| compound | symmetry | method | result |
|---|---|---|---|
| La2Au4InGe3 | P-4m2 | r2SCAN | interband part of Im ε(ω) at a photon energy of 3 eV 14; interband part of Im ε(ω) at a photon energy of 5 eV 7.3 |
| YCu₄In | F4̄3m | r2SCAN | interband part of Im ε(ω) at a photon energy of 0.5 eV 0.01; interband part of Im ε(ω) at a photon energy of 0.75 eV 2.7; interband part of Im ε(ω) at a photon energy of 1 eV 34; interband part of Im ε(ω) at a photon energy of 1.25 eV 62; interband part of Im ε(ω) at a photon energy of 1.5 eV 85; interband part of Im ε(ω) at a photon energy of 2 eV 37 |